Computed values

With RPBE//r2SCAN+rVV10, we obtain for the etch step HCl(g) → Cl (on 1 Ti) + H (on 1 O), with the surface's Ti-O parted (HCl splitting its H-Cl bond, starting over Ti and O) on bare anatase TiO2(001) (1.28 nm² cell) (remark: not checked against measurements; other bonds change too; the surface is metastable, as it has a lower form) a net energy change ΔE from infinitely separated reactants to the lowest-energy product structure found for the same dissociation (whether or not bonded as in the equation) of -1.72 eV.